{"compound": "HfZrO4", "space_group": "Pc", "system": "W on Hf's site next to a vacancy of O, polar orthorhombic phase, Hf and Zr in alternate (001) planes, charge -1, spin 1/2, on the O site with 1 Hf and 2 Zr at a mean 2.11 Å, about C1 symmetry, nucleus: Hf with 7 O at 2.04 to 2.25 Å, 3.43 Å from the atom with the most spin", "method": "DD-PBE0 on HSE06 geometries", "remark": "hardly checked against measurements for such a metal; this charge is never the stable one; the ground state is unsure; the isotropic part lacks core polarization", "isotropic hyperfine coupling constant of ¹⁷⁷Hf [MHz]": 17.5, "dipolar ¹⁷⁷Hf hyperfine coupling constant T (A∥ = a_iso + 2T) [MHz]": 0.41}
{"compound": "ferroelectric orthorhombic HfO2", "system": "Si incorporated on the Hf sublattice next to Y incorporated on the Hf sublattice, charge 0, spin 1/2, about C1 symmetry, nucleus: Hf with 7 O at 2.03 to 2.37 Å, 2.05 Å from the atom with the most spin", "method": "PBEsol on HSE06 geometries", "remark": "a lower, rearranged state exists; the electron may be partly the host's own; the isotropic part lacks core polarization", "isotropic hyperfine coupling constant of ¹⁷⁷Hf [MHz]": -12.2, "dipolar ¹⁷⁷Hf hyperfine coupling constant T (A∥ = a_iso + 2T) [MHz]": -0.35}
{"compound": "HfSiO4", "space_group": "I41/amd", "system": "La incorporated on the Hf sublattice next to the O vacancy, charge -2, spin 1/2, about Cs symmetry, nucleus: Hf with 8 O at 2.09 to 2.35 Å, 3.54 Å from the atom with the most spin", "method": "DD-PBE0 on HSE06 geometries", "remark": "hardly checked against measurements for such a metal; the orbital term is left out, and may be large; the isotropic part lacks core polarization", "isotropic hyperfine coupling constant of ¹⁷⁷Hf [MHz]": 10.4, "dipolar ¹⁷⁷Hf hyperfine coupling constant T (A∥ = a_iso + 2T) [MHz]": -0.35}
{"compound": "w-AlN", "system": "Hf incorporated on the Al sublattice next to S incorporated on the N sublattice, charge 0, spin 1, about C3v symmetry, nucleus: Hf with 4 N at 2.10 to 2.45 Å and 1 S at 2.40 Å, part of the defect and with the most spin", "method": "r²SCAN on HSE06 geometries", "remark": "hardly checked against measurements for such a metal; the orbital term is left out, and may be large; the isotropic part lacks core polarization", "isotropic hyperfine coupling constant of ¹⁷⁷Hf [MHz]": -36.7, "dipolar ¹⁷⁷Hf hyperfine coupling constant T (A∥ = a_iso + 2T) [MHz]": 3.56}
{"compound": "θ-Al2O3", "space_group": "C2/m", "system": "Hf on Al's site next to N on O's site, charge -1, spin 1/2, on the Al site with 6 O at a mean 1.93 Å and the O site with 4 Al at a mean 1.93 Å, about Cs symmetry, nucleus: Hf with 1 N at 2.02 Å and 5 O at 2.04 to 2.29 Å, part of the defect and with the most spin", "method": "DD-PBE0 on HSE06 geometries", "remark": "hardly checked against measurements for such a metal; the orbital term is left out, and may be large; the isotropic part lacks core polarization", "isotropic hyperfine coupling constant of ¹⁷⁷Hf [MHz]": 204, "dipolar ¹⁷⁷Hf hyperfine coupling constant T (A∥ = a_iso + 2T) [MHz]": 9.65}
{"compound": "baddeleyite (ZrO2)", "system": "F incorporated on the O sublattice next to Hf incorporated on the Zr sublattice, charge 0, spin 1/2, on the O site with 3 Zr at a mean 2.09 Å, about C1 symmetry, nucleus: Hf with 6 O at 2.04 to 2.24 Å and 1 F at 2.12 Å, part of the defect, 4.18 Å from the atom with the most spin", "method": "PBEsol on HSE06 geometries", "remark": "hardly checked against measurements for such a metal; the isotropic part lacks core polarization", "isotropic hyperfine coupling constant of ¹⁷⁷Hf [MHz]": -0.47, "dipolar ¹⁷⁷Hf hyperfine coupling constant T (A∥ = a_iso + 2T) [MHz]": -0.09}